DFT results

AM05 gives Li3ClI2 (Imm2) an electron effective mass of 0.40 m₀. HISS gives Ge4SSe2Te (C2/m) (remark: doubtful) an electron effective mass of 0.12 m₀. r2SCAN-L predicts that Ba2ZrPtO6 (Fm-3m) (remark: doubtful) has an electron effective mass of 0.43 m₀. DFT-r2SCAN predicts that AgHg2ScSe4 (I-42m) has an electron effective mass of 0.21 m₀. r2SCAN+D4 predicts that CuZn2AlTe4 (I-42m) has an electron effective mass of 0.13 m₀. DFT (LDA) gives Na7LiO4 (P-43m) an electron effective mass of 0.35 m₀. DFT-PBEsol gives InGa4SbP4 (Cm) an electron effective mass of 0.07 m₀. TASK gives MgZn2Cl6 (C2/m) an electron effective mass of 1.15 m₀. DFT-HSE06 gives Li5AgSb2O8 (P-4) an electron effective mass of 0.45 m₀. DFT (LDA) predicts that RbCuAg2TeSe (Cm) has an electron effective mass of 0.45 m₀. DFT (LDA) predicts that In2CS (I-42d) has an electron effective mass of 0.09 m₀. DFT-HSE06 predicts that CsNaMg2As2 (P4mm) has an electron effective mass of 0.17 m₀.